Simulation summary

r2SCAN meta-GGA run on Zn2Pu in Fd-3m, cubic finished: density of states within about 0.4 eV of the Fermi energy = 1.303 states/eV per atom, spin polarisation in the vicinity of the Fermi level = 52.74 %, largest local magnetic moment (spin contribution) = 5.181 μ_B